Calculated properties

3C-SiC (space group F-43m), I on C's site, charge +1 | PBEsol (remark: from a small supercell, whose images affect the defect strongly) | distance between I and its 4 nearest Si neighbours 2.45 Å | k_stretch(I–Si) for the 4 nearest Si atoms 8.0 eV/Å²